Simulation summary

a mean-field microkinetic model on r2SCAN+rVV10//rev-vdW-DF2 (worse than guessing on published processes) run on WSi₂ film grown by thermal ALD from successive W(C₆H₆)₂, SiH₄ and H₂ exposures, in that order, on Si-terminated tetragonal-phase WSi₂(112), doses: 10 Pa for 2 s then 100 Pa for 10 s then 100 Pa for 10 s, with 5 s purges (remark: this model missed its lab check; the model has no sink for the precursor's carbon, so any that stays limits growth; saturation is unsure, as dense layers rebuild the surface; no growth of WSi2, with solid SiC favoured; that may be false, as this functional puts deposition too far uphill; the lack of growth may be false, as a ligand can't leave in the model) finished: net Si GPC at 100 °C = 0.00 atoms/nm², net W GPC at 100 °C = 0.00 atoms/nm²